Simulation summary

[PBEsol on HSE06 geometries] C (space group Fd-3m), Al on C's site next to S on C's site, charge 0, spin 1/2, about Cs symmetry, nucleus: C with 4 C at 1.52 to 1.57 Å, 2.48 Å from the atom with the most spin, mean of 2 alike: ¹³C Fermi contact term a = 36.3 MHz, axial component b of the carbon-13 hyperfine tensor (A∥ = a + 2b) = 0.81 MHz, ∫(ρ↑ − ρ↓) dV over the atom's Voronoi cell = 0.014 electrons
[r²SCAN on HSE06 geometries] 4H-SiC (space group P6₃mc, No. 186), Cl(C)–C(Si) complex, 4H polytype, charge 0, spin 1/2, on the hexagonal site of C and the quasi-cubic site of Si, about Cs symmetry, nucleus: C with 4 Si at 1.88 to 1.89 Å, 4.4 Å from the atom with the most spin (remark: in a test radical the isotropic part was over 25% off the all-electron value): ¹³C Fermi contact term a = 25.4 MHz, axial component b of the carbon-13 hyperfine tensor (A∥ = a + 2b) = 1.38 MHz